formula, case, functional, remark, "common logarithm of the net per-site reaction rate in s⁻¹ at 150 °C, competition from other reactions ignored", "common logarithm of the net per-site reaction rate in s⁻¹ at 250 °C, competition from other reactions ignored", "common logarithm of the net per-site reaction rate in s⁻¹ at 350 °C, competition from other reactions ignored"
clean W(110), "reaction MoCp2H2 → C10H11Mo* + H* (by C-H scission; MoCp2H2 = bis(cyclopentadienyl)dihydridomolybdenum) at a full inhibitor layer of bis(dimethylamino)dimethylsilane (bound by SiMe2(NMe2)2 → SiC4H12N* + C2H6N*; 1.3 per nm²), 1.48 nm² cell, gas at 10 Pa", transition-state theory on optB88-vdW//r2SCAN+rVV10, "not checked against measurements; an unconfirmed saddle; assumes that the H is carried off; other bonds change too; the inhibitors move aside, over an unknown barrier; the top may be a constrained point on the way into the layer; with estimated vibrations", -4.6, -3.9, -3.4